Compound, Case, Functional, Maximum slab-atom displacement d_max as the SiH clears the surface [angstrom]
"Si(111), with one H on each top Si atom", "recoil ejection of SiH from the surface, kick 25° from the outward normal at a random open azimuth to the group SiH as a whole, which has 3 Si-Si bonds to the surface and whose Si lies 1.50 Å below the highest atom, 1.15 nm² cell at 0 K, one trajectory after a recoil of 10.03 eV", r2SCAN molecular dynamics, 0.31